DD-r²SCANH with spin-orbit coupling gives K3CuC4 (space group R-3m) an excess of the least direct gap over the band gap by DD-r2SCANH of 0.12 eV. DD-r²SCANH with spin-orbit coupling gives BaSrAl8Te14 (space group P1) an excess of the least direct gap over the band gap by DD-r2SCANH of 0.00 eV. DD-r²SCANH with spin-orbit coupling gives SrAu2S2 (space group I41/amd) an excess of the least direct gap over the band gap by DD-r2SCANH of 0.00 eV. DD-r²SCANH with spin-orbit coupling gives KGeO(PO4) (space group Pna21) an excess of the least direct gap over the band gap by DD-r2SCANH of 0.00 eV. DD-r²SCANH with spin-orbit coupling gives RbAu3S2 (space group P-3m1) an excess of the least direct gap over the band gap by DD-r2SCANH of 0.23 eV. DD-r²SCANH with spin-orbit coupling predicts that Pb2GaSbO6 (space group R3) has an excess of the least direct gap over the band gap by DD-r2SCANH of 0.67 eV. DD-r²SCANH with spin-orbit coupling gives greenockite (cadmium sulfide) an excess of the least direct gap over the band gap by DD-r2SCANH of 0.00 eV. DD-r²SCANH with spin-orbit coupling gives Cs2CaO2 (space group Ibam) an excess of the least direct gap over the band gap by DD-r2SCANH of 0.00 eV. DD-r²SCANH with spin-orbit coupling gives SrHf4O9 (space group I-4) an excess of the least direct gap over the band gap by DD-r2SCANH of 0.08 eV. DD-r²SCANH with spin-orbit coupling predicts that tetragonal LaOF (space group P4/nmm) has an excess of the least direct gap over the band gap by DD-r2SCANH of 0.11 eV. DD-r²SCANH gives KPF6 (space group R-3m) an excess of the least direct gap over the band gap by DD-r2SCANH of 0.00 eV. DD-r²SCANH predicts that K2TiP2 (space group P-4m2) has an excess of the least direct gap over the band gap by DD-r2SCANH of 0.25 eV. DD-r²SCANH with spin-orbit coupling predicts that Sr2HfO4 (space group Cmce) has an excess of the least direct gap over the band gap by DD-r2SCANH of 0.01 eV. DD-r²SCANH with spin-orbit coupling predicts that ZnBeSi2O6 (space group C222) has an excess of the least direct gap over the band gap by DD-r2SCANH of 0.43 eV. DD-r²SCANH with spin-orbit coupling gives ordered Mg0.5Cd0.5N6 (space group I-4) an excess of the least direct gap over the band gap by DD-r2SCANH of 0.02 eV. DD-r²SCANH with spin-orbit coupling gives Sr3Lu2O5Cl2 (space group I4/mmm) an excess of the least direct gap over the band gap by DD-r2SCANH of 0.00 eV. DD-r²SCANH predicts that Mg2Al2Si2O9 (space group P-3c1) has an excess of the least direct gap over the band gap by DD-r2SCANH of 0.08 eV. DD-r²SCANH with spin-orbit coupling predicts that Ba2LaPaO6 (space group Fm-3m) has an excess of the least direct gap over the band gap by DD-r2SCANH of 0.00 eV. DD-r²SCANH with spin-orbit coupling gives SrSnN2 (space group R-3m) an excess of the least direct gap over the band gap by DD-r2SCANH of 0.00 eV. DD-r²SCANH with spin-orbit coupling gives Ba2Ca(BO3)2 (space group R-3m) an excess of the least direct gap over the band gap by DD-r2SCANH of 0.00 eV. DD-r²SCANH gives vanadium pentoxide (space group Cmcm) an excess of the least direct gap over the band gap by DD-r2SCANH of 0.03 eV. DD-r²SCANH with spin-orbit coupling gives Sr2LuSbO6 (space group R-3) an excess of the least direct gap over the band gap by DD-r2SCANH of 0.20 eV. DD-r²SCANH with spin-orbit coupling predicts that K2CuRhCl6 (space group P4/mnc) has an excess of the least direct gap over the band gap by DD-r2SCANH of 0.44 eV. DD-r²SCANH predicts that NaLi(HSO4)2 (space group P1) has an excess of the least direct gap over the band gap by DD-r2SCANH of 0.22 eV.